Calculated properties

At the SevenNet-0+D3(BJ) (machine-learned potential) level, a sheet of CdSbO2F [P21/m] (2 layers) shows a cleavage energy Ecl of 1.1 J/m².
According to TM, a Ga2PtMgSr(100) slab [Imm2] (8.7 Å film) (remark: doubtful: it includes the strain energy of another functional's geometry) has a γ_surf of 1.1 J/m².